Computed values

Within r2SCAN+SOC, tetragonal Cu<sub>3</sub>Mg<sub>4</sub>Zn (space group P4/mmm) is found to have a formation energy from the elements of -0.06 eV per atom. Within GGA-PBEsol, rhombohedral AlCdSbSe (space group R3m) is found to have a formation energy from the elements of -0.38 eV per atom.